Computed values

In-Zn-O in the amorphous phase (In:Zn at. ratio 1:3), O atom (bonded to 1 In and 3 Zn; 2.09 Å from the defect) at interstitial H (charge -1; as a hydroxyl; nearest metals In at 2.5 Å, Zn at 2.5 Å, Zn at 2.6 Å, Zn at 2.6 Å and Zn at 2.7 Å) / r2SCAN (remark: such values missed their lab check; a learned potential made the glass; it may ionize in a larger cell; metals trap two of the electrons, and in HSE06 such forms are almost never as stable as charge +1; includes a lasting rearrangement of the glass) / quadrupole coupling C_Q of ¹⁷O 2.44 MHz / field-gradient asymmetry η 0.36
In-Ga-O in the amorphous phase (In:Ga at. ratio 3:1), O atom (bonded to 2 In and 1 Ga; to 3 In and 1 Ga without the defect; 2.70 Å from the defect) at an O vacancy (charge +2; the missing O was bonded to 2 In and 1 Ga; nearest metals Ga at 2.1 Å, In at 2.5 Å, In at 2.7 Å, In at 3.1 Å and In at 3.2 Å) / HSE06 on r²SCAN geometries (remark: such values missed their lab check; a learned potential made the glass; the sign means little, as η is near 1) / quadrupole coupling C_Q of ¹⁷O 5.25 MHz
amorphous In-Ga-Zn-O (In:Ga:Zn = 3:2:1), O atom (bonded to 2 Ga and 1 Zn at 1.83 to 2.04 Å), sample 7, generated by quenching, no defect introduced / r²SCAN with semicore states (remark: such values missed their lab check; a learned potential made the glass) / quadrupole coupling C_Q of ¹⁷O 5.48 MHz
In-Ga-O in the amorphous phase (In:Ga at. ratio 1:5), O atom (bonded to 3 Ga at 1.88 to 1.95 Å), sample 4, generated by quenching, no defect introduced / LAK on r²SCAN geometries (remark: such values missed their lab check; a learned potential made the glass) / quadrupole coupling C_Q of ¹⁷O 2.86 MHz
Ga-Zn-O in the amorphous phase (Ga:Zn at. ratio 1:1), O atom (bonded to 1 Ga and 2 Zn; 3.80 Å from the defect) at interstitial H (charge -1; as a hydroxyl; nearest metals Zn at 2.2 Å, Zn at 2.4 Å, Ga at 2.5 Å, Ga at 3.0 Å and Ga at 3.0 Å) / LAK on r²SCAN geometries (remark: such values missed their lab check; a learned potential made the glass; metals trap two of the electrons; includes a lasting rearrangement of the glass) / quadrupole coupling C_Q of ¹⁷O 5.14 MHz
Ga-Zn-O in the amorphous phase (Ga:Zn at. ratio 1:5), O atom (bonded to 1 Ga and 3 Zn; 2.77 Å from the defect) at an O vacancy holding two H (charge 0; as two H on metals; the missing O was bonded to 1 Ga and 3 Zn; nearest metals Zn at 1.6 Å, Ga at 2.0 Å, Zn at 2.2 Å, Zn at 2.3 Å and Ga at 3.3 Å) / HSE06 on r²SCAN geometries (remark: such values missed their lab check; a learned potential made the glass) / quadrupole coupling C_Q of ¹⁷O 3.13 MHz
In-Ga-O in the amorphous phase (In:Ga at. ratio 1:2), O atom (bonded to 1 In and 2 Ga; 3.11 Å from the defect) at an O vacancy holding one H (charge +1; as H on metal; the missing O was bonded to 3 Ga; nearest metals Ga at 1.6 Å, Ga at 2.8 Å, Ga at 2.9 Å, In at 3.1 Å and Ga at 3.5 Å) / HSE06 on r²SCAN geometries (remark: such values missed their lab check; a learned potential made the glass) / quadrupole coupling C_Q of ¹⁷O 6.51 MHz
amorphous In-Ga-Zn-O (In:Ga:Zn = 10:1:1), O atom (bonded to 3 In; to 4 In without the defect; 2.44 Å from the defect) at an O vacancy (charge +2; the missing O was bonded to 3 In; nearest metals In at 1.8 Å, In at 2.4 Å, In at 2.5 Å, In at 3.2 Å and In at 3.3 Å) / r2SCAN (remark: such values missed their lab check; a learned potential made the glass) / quadrupole coupling C_Q of ¹⁷O 4.73 MHz / field-gradient asymmetry η 0.16
amorphous In-Ga-Zn-O (In:Ga:Zn = 2:1:3), O atom (bonded to 1 Ga and 3 Zn; 3.48 Å from the defect) at an O vacancy (charge 0; the missing O was bonded to 2 In and 1 Zn; nearest metals Zn at 1.3 Å, In at 2.1 Å, In at 2.2 Å, Ga at 2.9 Å and Ga at 3.0 Å) / LAK on r²SCAN geometries (remark: such values missed their lab check; a learned potential made the glass) / quadrupole coupling C_Q of ¹⁷O -2.73 MHz
amorphous InGaZnO4 with a low mass density of 4.75 g cm⁻³, O atom (bonded to 2 In and 1 Ga; to 2 In, 1 Ga and 1 Zn without the defect; 3.18 Å from the defect) at an O vacancy holding two H (charge 0; as two H on metals; the missing O was bonded to 1 In and 3 Zn; nearest metals Zn at 1.8 Å, In at 1.9 Å, Zn at 2.0 Å, Zn at 3.2 Å and Zn at 3.2 Å) / r2SCAN (remark: such values missed their lab check; a learned potential made the glass; includes a lasting rearrangement of the glass) / quadrupole coupling C_Q of ¹⁷O 4.91 MHz / field-gradient asymmetry η 0.30
amorphous In-Ga-Zn-O (In:Ga:Zn = 1:3:2), O atom (bonded to 1 In and 2 Ga; 2.78 Å from the defect) at an O vacancy (charge 0; the missing O was bonded to 2 In and 1 Ga; nearest metals In at 1.3 Å, In at 1.8 Å, Ga at 2.9 Å, Zn at 3.3 Å and Zn at 3.5 Å) / HSE06 on r²SCAN geometries (remark: such values missed their lab check; a learned potential made the glass) / quadrupole coupling C_Q of ¹⁷O 5.93 MHz
Ga-Zn-O in the amorphous phase (Ga:Zn at. ratio 5:1), O atom (bonded to 2 Ga and 1 Zn at 1.83 to 2.01 Å), sample 3, generated by quenching, no defect introduced / LAK on r²SCAN geometries (remark: such values missed their lab check; a learned potential made the glass) / quadrupole coupling C_Q of ¹⁷O 4.33 MHz
amorphous In-Ga-Zn oxide (In:Ga:Zn = 5:1:3), O atom (bonded to 4 In; 2.75 Å from the defect) at an O vacancy holding one H (charge +1; as H on metal; the missing O was bonded to 4 In; nearest metals In at 2.0 Å, In at 2.0 Å, In at 2.3 Å, In at 3.6 Å and In at 3.6 Å) / r2SCAN (remark: such values missed their lab check; a learned potential made the glass) / quadrupole coupling C_Q of ¹⁷O 2.21 MHz / field-gradient asymmetry η 0.47
In-Zn-O in the amorphous phase (In:Zn at. ratio 1:1), O atom (bonded to 4 Zn at 1.94 to 2.03 Å), sample 6, generated by quenching, no defect introduced / LAK on r²SCAN geometries (remark: such values missed their lab check; a learned potential made the glass) / quadrupole coupling C_Q of ¹⁷O 2.66 MHz
amorphous In-Ga-Zn-O (In:Ga:Zn = 2:3:1), O atom (bonded to 3 In and 1 Ga at 1.98 to 2.29 Å), sample 4, generated by quenching, no defect introduced / LAK on r²SCAN geometries (remark: such values missed their lab check; a learned potential made the glass) / quadrupole coupling C_Q of ¹⁷O -0.72 MHz
amorphous In-Ga-Zn-O (In:Ga:Zn = 5:1:6), O atom (bonded to 1 In, 1 Ga and 2 Zn; 2.87 Å from the defect) at interstitial H (charge -1; as H on metal; nearest metals In at 1.9 Å, In at 2.1 Å, Zn at 2.7 Å, Zn at 2.9 Å and In at 3.1 Å) / r2SCAN (remark: such values missed their lab check; a learned potential made the glass; usually not the lowest form at this charge) / quadrupole coupling C_Q of ¹⁷O -2.11 MHz / field-gradient asymmetry η 0.27
Ga-Zn-O in the amorphous phase (Ga:Zn at. ratio 1:2), O atom (bonded to 1 Ga and 3 Zn; 3.37 Å from the defect) at an O vacancy holding one H (charge +1; as H on metal; the missing O was bonded to 2 Ga and 1 Zn; nearest metals Zn at 1.9 Å, Ga at 2.0 Å, Ga at 2.4 Å, Zn at 3.2 Å and Ga at 3.3 Å) / LAK on r²SCAN geometries (remark: such values missed their lab check; a learned potential made the glass) / quadrupole coupling C_Q of ¹⁷O 1.90 MHz
In-Ga-O in the amorphous phase (In:Ga at. ratio 2:1), O atom (bonded to 2 In and 2 Ga; 3.74 Å from the defect) at an O vacancy holding one H (charge -1; as H on metal; the missing O was bonded to 1 In and 2 Ga; nearest metals Ga at 1.8 Å, Ga at 2.0 Å, In at 2.4 Å, Ga at 2.8 Å and In at 3.1 Å) / r2SCAN (remark: such values missed their lab check; a learned potential made the glass; it may ionize in a larger cell; metals trap two of the electrons, and in HSE06 such forms are almost never as stable as charge +1; the sign means little, as η is near 1) / quadrupole coupling C_Q of ¹⁷O -1.53 MHz / field-gradient asymmetry η 0.94
amorphous In-Ga-Zn-O (In:Ga:Zn = 2:1:2), O atom (bonded to 1 In and 3 Zn; to 2 In and 2 Zn without the defect; 3.61 Å from the defect) at an O vacancy (charge +2; the missing O was bonded to 1 In and 3 Zn; nearest metals Zn at 1.9 Å, Zn at 2.4 Å, Zn at 2.4 Å, In at 2.6 Å and Zn at 3.1 Å) / HSE06 on r²SCAN geometries (remark: such values missed their lab check; a learned potential made the glass) / quadrupole coupling C_Q of ¹⁷O 3.39 MHz
In-Zn-O in the amorphous phase (In:Zn at. ratio 2:1), O atom (bonded to 2 In and 2 Zn at 1.93 to 2.32 Å), sample 7, generated by quenching, no defect introduced / LAK on r²SCAN geometries (remark: such values missed their lab check; a learned potential made the glass) / quadrupole coupling C_Q of ¹⁷O -3.20 MHz
amorphous In-Zn oxide (In:Zn = 1:2), O atom (bonded to 2 In and 2 Zn; 3.36 Å from the defect) (the lower in coupling of 2 such) at an O vacancy (charge +2; the missing O was bonded to 2 In and 2 Zn; nearest metals Zn at 2.3 Å, Zn at 2.3 Å, In at 2.7 Å, In at 3.0 Å and Zn at 3.0 Å) / HSE06 on r²SCAN geometries (remark: such values missed their lab check; a learned potential made the glass; the sign means little, as η is near 1) / quadrupole coupling C_Q of ¹⁷O -0.96 MHz
Ga-Zn-O in the amorphous phase (Ga:Zn at. ratio 2:1), O atom (bonded to 2 Ga and 1 Zn; to 3 Ga and 1 Zn without the defect; 1.94 Å from the defect) at an O vacancy (charge +2; the missing O was bonded to 2 Ga and 1 Zn; nearest metals Zn at 1.7 Å, Ga at 2.2 Å, Ga at 2.6 Å, Ga at 3.1 Å and Zn at 3.1 Å) / r2SCAN (remark: such values missed their lab check; a learned potential made the glass; includes a lasting rearrangement of the glass) / quadrupole coupling C_Q of ¹⁷O 4.51 MHz / field-gradient asymmetry η 0.72
amorphous In-Ga-Zn-O (In:Ga:Zn = 1:2:1), O atom (bonded to 2 Ga and 2 Zn; 3.69 Å from the defect) at an O vacancy with one H 3.3 Å away (charge -1; as H on metal; the missing O was bonded to 2 Ga and 1 Zn; the metals nearest to the vacant site are In at 1.5 Å, Ga at 1.8 Å, Zn at 2.1 Å, In at 3.2 Å and Ga at 3.3 Å) / r2SCAN (remark: such values missed their lab check; a learned potential made the glass; metals trap two of the electrons, and in HSE06 such forms are almost never as stable as charge +1; the sign means little, as η is near 1) / quadrupole coupling C_Q of ¹⁷O -2.05 MHz / field-gradient asymmetry η 0.99
amorphous Ga2O3, O atom (bonded to 3 Ga; 3.66 Å from the defect) at an O vacancy holding two H (charge +2; as one H on metal and a hydroxyl; the missing O was bonded to 3 Ga; nearest metals Ga at 1.7 Å, Ga at 2.1 Å, Ga at 2.9 Å, Ga at 3.3 Å and Ga at 3.4 Å) / r2SCAN (remark: such values missed their lab check; a learned potential made the glass) / quadrupole coupling C_Q of ¹⁷O 7.09 MHz / field-gradient asymmetry η 0.16
amorphous In-Ga-Zn-O (In:Ga:Zn = 1:4:1), O atom (bonded to 2 In and 1 Ga; 3.34 Å from the defect) at an O vacancy holding one H (charge +1; as H on metal; the missing O was bonded to 1 In and 2 Ga; nearest metals Ga at 1.8 Å, Ga at 1.9 Å, In at 2.4 Å, Ga at 3.2 Å and Ga at 3.5 Å) / LAK on r²SCAN geometries (remark: such values missed their lab check; a learned potential made the glass) / quadrupole coupling C_Q of ¹⁷O 5.00 MHz
amorphous In-Ga-Zn-O (In:Ga:Zn = 1:3:6), O atom (bonded to 1 In, 1 Ga and 1 Zn; 3.16 Å from the defect) at an O vacancy (charge 0; the missing O was bonded to 4 Zn; nearest metals Zn at 1.6 Å, Zn at 1.8 Å, Zn at 1.9 Å, Zn at 2.6 Å and Ga at 3.5 Å) / LAK on r²SCAN geometries (remark: such values missed their lab check; a learned potential made the glass) / quadrupole coupling C_Q of ¹⁷O 5.05 MHz
In-Ga-O in the amorphous phase (In:Ga at. ratio 1:1), O atom (bonded to 3 In and 1 Ga; 3.41 Å from the defect) at interstitial H (charge +1; as a hydroxyl; nearest metals In at 2.6 Å, In at 2.6 Å, In at 3.0 Å, In at 3.4 Å and In at 3.4 Å) / HSE06 on r²SCAN geometries (remark: such values missed their lab check; a learned potential made the glass) / quadrupole coupling C_Q of ¹⁷O 2.71 MHz
amorphous In-Ga-Zn-O (In:Ga:Zn = 1:1:2), O atom (bonded to 1 In and 3 Zn at 1.96 to 2.27 Å), sample 7, generated by quenching, no defect introduced / LAK on r²SCAN geometries (remark: such values missed their lab check; a learned potential made the glass) / quadrupole coupling C_Q of ¹⁷O -1.64 MHz
amorphous In-Ga-Zn-O (In:Ga:Zn = 3:1:1), O atom (bonded to 3 In and 1 Zn; 2.64 Å from the defect) at an O vacancy holding one H (charge +1; as H on metal; the missing O was bonded to 2 In and 2 Zn; nearest metals Zn at 1.7 Å, Zn at 1.8 Å, In at 2.5 Å, In at 2.7 Å and Zn at 3.6 Å) / HSE06 on r²SCAN geometries (remark: such values missed their lab check; a learned potential made the glass) / quadrupole coupling C_Q of ¹⁷O 1.77 MHz
amorphous In-Ga-Zn-O (In:Ga:Zn = 3:1:2), O atom (bonded to 3 In and 1 Ga; 3.29 Å from the defect) at an O vacancy holding two H (charge 0; as two H on metals; the missing O was bonded to 2 In, 1 Ga and 1 Zn; nearest metals In at 2.0 Å, In at 2.2 Å, Ga at 2.3 Å, Zn at 2.8 Å and Ga at 3.3 Å) / r2SCAN (remark: such values missed their lab check; a learned potential made the glass; includes a lasting rearrangement of the glass; the sign means little, as η is near 1) / quadrupole coupling C_Q of ¹⁷O 3.63 MHz / field-gradient asymmetry η 0.95